Calculated properties

* orthorhombic Ca₂CuNi₂ (space group Immm, #71): PET-OMat-S (machine-learned potential) (remark: without LO-TO splitting) highest phonon wavenumber at q = 0 (without LO–TO splitting) 247 cm-1
* rhombohedral Mg₂Cd₂HgTe₅ (space group R3m, #160), -2.4% biaxial strain parallel to (0001): DFT (r2SCAN) cell volume per atom 33.7 Å³/atom